Simulation summary

HSE06 (relaxed in HSE06) predicts that O-site vacancy in amorphous quaternary In–Ga–Zn–O, In:Ga:Zn = 3:1:1 (remark: a learned potential made the glass; not checked against measurements) has a standard deviation over samples of the long-range migration barrier from the deepest site (charge +2) of 0.29 eV.
DFT-HSE06 gives an O vacancy in amorphous In-Zn oxide (In:Zn = 1:3) (remark: a learned potential made the glass; not checked against measurements) a standard deviation over samples of the long-range migration barrier from the deepest site (charge +2) of 0.18 eV.